Computed values

Calculations on an O atom (bonded to 1 In and 2 Ga; 2.61 Å from the defect) at an O vacancy with one H 3.1 Å away (charge -1; as H on metal; the missing O was bonded to 1 In, 2 Ga and 1 Zn; the metals nearest to the vacant site are Zn at 1.6 Å, In at 2.0 Å, Ga at 2.3 Å, In at 3.2 Å and Ga at 3.4 Å) in amorphous InGaZnO4 of low density (5.24 g/cm³) with r2SCAN (remark: such values missed their lab check; a learned potential made the glass; it may ionize in a larger cell; metals trap two of the electrons, and in HSE06 such forms are almost never as stable as charge +1; the sign means little, as η is near 1) yield a quadrupole coupling C_Q of ¹⁷O of 4.75 MHz and a field-gradient asymmetry η of 0.95.
Calculations on an O atom (bonded to 2 In and 2 Zn; 3.59 Å from the defect) at interstitial H (charge +1; as a hydroxyl; nearest metals Zn at 2.4 Å, Ga at 2.6 Å, Zn at 2.6 Å, Zn at 2.7 Å and In at 2.8 Å) in amorphous In-Ga-Zn oxide (In:Ga:Zn = 5:1:6) with LAK on r2SCAN geometries (remark: such values missed their lab check; a learned potential made the glass) yield a quadrupole coupling C_Q of ¹⁷O of 1.79 MHz.
Calculations on an O atom (bonded to 3 Ga at 1.84 to 2.00 Å) (the higher in coupling of 2 such) in am-Ga<sub>2</sub>O<sub>3</sub> (defect-free, quenched sample 8) with LAK on r2SCAN geometries (remark: such values missed their lab check; a learned potential made the glass; the sign means little, as η is near 1) yield a quadrupole coupling C_Q of ¹⁷O of 5.47 MHz.
With r2SCAN, we obtain for an O atom (bonded to 2 Ga and 1 Zn; 2.90 Å from the defect) at an O vacancy holding one H (charge +1; as H on metal; the missing O was bonded to 2 Ga and 1 Zn; nearest metals Ga at 1.8 Å, Ga at 2.7 Å, Zn at 3.0 Å, Zn at 3.5 Å and Ga at 3.6 Å) in amorphous Ga-Zn oxide (Ga:Zn = 1:1) (remark: such values missed their lab check; a learned potential made the glass) a quadrupole coupling C_Q of ¹⁷O of 5.55 MHz and a field-gradient asymmetry η of 0.57.
Calculations on an O atom (bonded to 3 In and 1 Zn at 2.14 to 2.17 Å) in amorphous In-Zn oxide (In:Zn = 2:1) (defect-free, quenched sample 3) with r2SCAN with semicore states (remark: such values missed their lab check; a learned potential made the glass) yield a quadrupole coupling C_Q of ¹⁷O of 2.84 MHz.
Calculations on an O atom (bonded to 2 Ga and 2 Zn; 2.84 Å from the defect) at interstitial H (charge -1; as a hydroxyl; nearest metals Zn at 2.4 Å, Ga at 2.4 Å, Ga at 2.6 Å, Ga at 2.8 Å and Zn at 3.1 Å) in amorphous In-Ga-Zn oxide (In:Ga:Zn = 1:3:6) with HSE06 on r2SCAN geometries (remark: such values missed their lab check; a learned potential made the glass; metals trap two of the electrons, and in HSE06 such forms are almost never as stable as charge +1) yield a quadrupole coupling C_Q of ¹⁷O of -2.04 MHz.
Calculations on an O atom (bonded to 3 Ga; 3.91 Å from the defect) at an O vacancy holding one H (charge -1; as H on metal; the missing O was bonded to 1 In, 2 Ga and 1 Zn; nearest metals In at 1.6 Å, Ga at 2.0 Å, Ga at 2.1 Å, Zn at 2.7 Å and Ga at 3.5 Å) in a-InGaZnO (In:Ga:Zn = 2:3:1) with r2SCAN (remark: such values missed their lab check; a learned potential made the glass; it may ionize in a larger cell; metals trap two of the electrons, and in HSE06 such forms are almost never as stable as charge +1) yield a quadrupole coupling C_Q of ¹⁷O of 5.35 MHz and a field-gradient asymmetry η of 0.39.
With LAK on r2SCAN geometries, we obtain for an O atom (bonded to 2 In and 1 Zn at 1.86 to 2.15 Å) in a-InGaZnO (In:Ga:Zn = 4:1:1) (defect-free, quenched sample 6) (remark: such values missed their lab check; a learned potential made the glass) a quadrupole coupling C_Q of ¹⁷O of 4.23 MHz.
Calculations on an O atom (bonded to 3 Ga; to 3 Ga and 1 Zn without the defect; 2.11 Å from the defect) at interstitial H (charge -1; as a hydroxyl; nearest metals Zn at 2.3 Å, Ga at 2.3 Å, In at 2.5 Å, Ga at 2.8 Å and Ga at 3.0 Å) in amorphous In-Ga-Zn oxide (In:Ga:Zn = 1:4:1) with LAK on r2SCAN geometries (remark: such values missed their lab check; a learned potential made the glass; metals trap two of the electrons, and in HSE06 such forms are almost never as stable as charge +1) yield a quadrupole coupling C_Q of ¹⁷O of 4.22 MHz.
Calculations on an O atom (bonded to 4 In at 2.10 to 2.27 Å) in a-InZnO (In:Zn = 5:1) (defect-free, quenched sample 4) with r2SCAN with semicore states (remark: such values missed their lab check; a learned potential made the glass) yield a quadrupole coupling C_Q of ¹⁷O of 2.47 MHz.
With r2SCAN with semicore states, we obtain for an O atom (bonded to 3 Ga at 1.84 to 1.93 Å) (the higher in coupling of 2 such) in a-GaZnO (Ga:Zn = 5:1) (defect-free, quenched sample 3) (remark: such values missed their lab check; a learned potential made the glass) a quadrupole coupling C_Q of ¹⁷O of 6.02 MHz.
Calculations on an O atom (bonded to 2 Ga and 1 Zn; 3.55 Å from the defect) at interstitial H (charge -1; as a hydroxyl; nearest metals Ga at 2.4 Å, Ga at 2.6 Å, Ga at 2.9 Å, Zn at 3.0 Å and Ga at 3.1 Å) in amorphous Ga-Zn oxide (Ga:Zn = 2:1) with r2SCAN (remark: such values missed their lab check; a learned potential made the glass; metals trap two of the electrons) yield a quadrupole coupling C_Q of ¹⁷O of 6.46 MHz and a field-gradient asymmetry η of 0.33.
Calculations on an O atom (bonded to 1 Ga and 2 Zn at 1.79 to 2.00 Å) in a-GaZnO (Ga:Zn = 1:5) (defect-free, quenched sample 4) with LAK on r2SCAN geometries (remark: such values missed their lab check; a learned potential made the glass) yield a quadrupole coupling C_Q of ¹⁷O of 4.82 MHz.
With LAK on r2SCAN geometries, we obtain for an O atom (bonded to 2 In and 2 Zn; 3.19 Å from the defect) at interstitial H (charge -1; as H on metal; nearest metals Zn at 1.7 Å, Zn at 1.8 Å, In at 2.9 Å, Zn at 3.0 Å and Zn at 3.2 Å) in a-InZnO (In:Zn = 1:2) (remark: such values missed their lab check; a learned potential made the glass; usually not the lowest form at this charge) a quadrupole coupling C_Q of ¹⁷O of -2.33 MHz.
Calculations on an O atom (bonded to 3 Ga; 2.16 Å from the defect) at an O vacancy (charge +2; the missing O was bonded to 1 In and 2 Ga; nearest metals Ga at 1.7 Å, Ga at 2.0 Å, In at 2.5 Å, Ga at 3.0 Å and Ga at 3.0 Å) in amorphous In-Ga oxide (In:Ga = 1:2) with r2SCAN (remark: such values missed their lab check; a learned potential made the glass) yield a quadrupole coupling C_Q of ¹⁷O of 5.55 MHz and a field-gradient asymmetry η of 0.32.
With r2SCAN, we obtain for an O atom (neighbours Ga at 1.88 Å (which has 4 O), Ga at 1.93 Å (4 O), In at 2.13 Å (6 O); 1.45 Å from the defect) at an O vacancy (charge +2; the missing O was bonded to 1 In and 2 Ga; nearest metals Ga at 1.7 Å, In at 2.3 Å, Ga at 2.9 Å, Ga at 3.0 Å and In at 3.5 Å) in a-InGaZnO (In:Ga:Zn = 3:2:1) (remark: such values missed their lab check; a learned potential made the glass) a quadrupole coupling C_Q of ¹⁷O of 6.35 MHz and a field-gradient asymmetry η of 0.54.
Calculations on an O atom (bonded to 2 In and 2 Ga; 3.94 Å from the defect) at an O vacancy (charge +2; the missing O was bonded to 3 Ga; nearest metals Ga at 2.1 Å, Ga at 2.3 Å, Ga at 2.7 Å, Ga at 2.7 Å and Ga at 3.8 Å) in a-InGaO (In:Ga = 1:5) with LAK on r2SCAN geometries (remark: such values missed their lab check; a learned potential made the glass) yield a quadrupole coupling C_Q of ¹⁷O of 2.60 MHz.
With LAK on r2SCAN geometries, we obtain for an O atom (bonded to 2 In and 1 Ga; 3.67 Å from the defect) at an O vacancy (charge +2; the missing O was bonded to 2 In and 2 Ga; nearest metals In at 2.1 Å, Ga at 2.2 Å, In at 2.2 Å, Ga at 2.5 Å and Ga at 3.7 Å) in a-InGaO (In:Ga = 2:1) (remark: such values missed their lab check; a learned potential made the glass) a quadrupole coupling C_Q of ¹⁷O of 4.63 MHz.
With HSE06 on r2SCAN geometries, we obtain for an O atom (bonded to 3 In and 1 Zn; 3.05 Å from the defect) at an O vacancy with one H 2.7 Å away (charge -1; as H on metal; the missing O was bonded to 3 In; the metals nearest to the vacant site are Ga at 1.6 Å, In at 2.1 Å, In at 2.1 Å, In at 2.2 Å and In at 3.9 Å) in a-InGaZnO (In:Ga:Zn = 10:1:1) (remark: such values missed their lab check; a learned potential made the glass; it may ionize in a larger cell; metals trap two of the electrons, and in HSE06 such forms are almost never as stable as charge +1) a quadrupole coupling C_Q of ¹⁷O of 2.34 MHz.
With LAK on r2SCAN geometries, we obtain for an O atom (bonded to 4 Zn at 1.95 to 2.02 Å) in a-InGaZnO (In:Ga:Zn = 1:1:4) (defect-free, quenched sample 6) (remark: such values missed their lab check; a learned potential made the glass) a quadrupole coupling C_Q of ¹⁷O of 1.89 MHz.
Calculations on an O atom (bonded to 1 Ga and 3 Zn; 3.31 Å from the defect) at an O vacancy (charge 0; the missing O was bonded to 4 Zn; nearest metals Zn at 1.5 Å, Zn at 1.6 Å, Zn at 1.9 Å, Zn at 2.2 Å and Zn at 3.1 Å) in a-GaZnO (Ga:Zn = 1:2) with r2SCAN (remark: such values missed their lab check; a learned potential made the glass) yield a quadrupole coupling C_Q of ¹⁷O of 2.29 MHz and a field-gradient asymmetry η of 0.84.
Calculations on an O atom (bonded to 3 In and 1 Ga; 3.66 Å from the defect) at an O vacancy (charge +2; the missing O was bonded to 2 In and 2 Ga; nearest metals Ga at 2.0 Å, Ga at 2.1 Å, In at 2.6 Å, In at 2.7 Å and In at 3.6 Å) in a-InGaO (In:Ga = 3:1) with HSE06 on r2SCAN geometries (remark: such values missed their lab check; a learned potential made the glass) yield a quadrupole coupling C_Q of ¹⁷O of -1.59 MHz.
With LAK on r2SCAN geometries, we obtain for an O atom (bonded to 4 Zn; 3.47 Å from the defect) at an O vacancy (charge 0; the missing O was bonded to 1 Ga and 2 Zn; nearest metals Ga at 1.4 Å, Zn at 1.5 Å, Zn at 2.1 Å, Zn at 3.1 Å and In at 3.5 Å) in a-InGaZnO (In:Ga:Zn = 2:1:3) (remark: such values missed their lab check; a learned potential made the glass) a quadrupole coupling C_Q of ¹⁷O of 3.10 MHz.
With r2SCAN with semicore states, we obtain for an O atom (bonded to 2 Ga and 1 Zn at 1.81 to 1.90 Å) in amorphous In-Ga-Zn oxide (In:Ga:Zn = 1:2:1) (defect-free, quenched sample 8) (remark: such values missed their lab check; a learned potential made the glass) a quadrupole coupling C_Q of ¹⁷O of 5.66 MHz.
Calculations on an O atom (bonded to 2 In, 1 Ga and 1 Zn; to 1 In, 1 Ga and 2 Zn without the defect; 2.23 Å from the defect) at an O vacancy with one H 3.2 Å away (charge -1; as H on metal; the missing O was bonded to 1 In, 1 Ga and 2 Zn; the metals nearest to the vacant site are Ga at 1.5 Å, In at 1.9 Å, Zn at 2.2 Å, In at 3.0 Å and In at 3.6 Å) in a-InGaZnO (In:Ga:Zn = 2:1:2) with LAK on r2SCAN geometries (remark: such values missed their lab check; a learned potential made the glass; metals trap two of the electrons, and in HSE06 such forms are almost never as stable as charge +1) yield a quadrupole coupling C_Q of ¹⁷O of 2.30 MHz.
With LAK on r2SCAN geometries, we obtain for an O atom (bonded to 1 In and 2 Ga at 1.83 to 2.02 Å) in a-InGaO (In:Ga = 1:1) (defect-free, quenched sample 7) (remark: such values missed their lab check; a learned potential made the glass) a quadrupole coupling C_Q of ¹⁷O of 4.74 MHz.
Calculations on an O atom (bonded to 2 In and 1 Ga; to 2 In, 1 Ga and 1 Zn without the defect; 2.71 Å from the defect) at interstitial H (charge -1; as H on metal; nearest metals Zn at 1.6 Å, In at 2.0 Å, Zn at 2.7 Å, Zn at 2.8 Å and Zn at 3.1 Å) in amorphous In-Ga-Zn oxide (In:Ga:Zn = 4:2:3) with LAK on r2SCAN geometries (remark: such values missed their lab check; a learned potential made the glass; usually not the lowest form at this charge; includes a lasting rearrangement of the glass; the sign means little, as η is near 1) yield a quadrupole coupling C_Q of ¹⁷O of -3.63 MHz.
Calculations on an O atom (bonded to 3 In and 1 Zn; 3.14 Å from the defect) at an O vacancy (charge 0; the missing O was bonded to 3 In; nearest metals In at 1.7 Å, In at 1.9 Å, In at 2.0 Å, In at 3.6 Å and Zn at 3.7 Å) in amorphous In-Ga-Zn oxide (In:Ga:Zn = 3:1:1) with r2SCAN (remark: such values missed their lab check; a learned potential made the glass) yield a quadrupole coupling C_Q of ¹⁷O of 1.61 MHz and a field-gradient asymmetry η of 0.53.
Calculations on an O atom (bonded to 1 In and 3 Zn; 2.97 Å from the defect) at an O vacancy holding two H (charge +2; as one H on metal and a hydroxyl; the missing O was bonded to 4 Zn; nearest metals Zn at 1.7 Å, Zn at 2.0 Å, Zn at 2.2 Å, Zn at 2.6 Å and In at 3.1 Å) in amorphous In-Zn oxide (In:Zn = 1:5) with r2SCAN (remark: such values missed their lab check; a learned potential made the glass; includes a lasting rearrangement of the glass) yield a quadrupole coupling C_Q of ¹⁷O of -1.63 MHz and a field-gradient asymmetry η of 0.50.